* La4N2Se3 (space group C2/c), Mg on La's site, site 8f at 0.16 0.42 0.57: HSE06 triple donor level (3+/2+) above E_v 0.75 eV, triple donor level (3+/2+) below E_c 1.64 eV
* rhombohedral ZnInPS (space group #160), Mg on the In site (MgIn): r²SCAN with HSE06 band edges acceptor ionization energy (0/-) 0.05 eV, acceptor level (0/-) below E_c 1.64 eV
* KTP-type RbTiO(PO₄), native O interstitial (Oᵢ): HSE06 transition level (0/2-) above E_v 3.54 eV, transition level (0/2-) below E_c 1.25 eV
* alpha-quartz GeO₂ (space group #152), F on the O site (FO): r²SCAN with HSE06 band edges transition level (+/-) above E_v 4.07 eV, transition level (+/-) below E_c 1.39 eV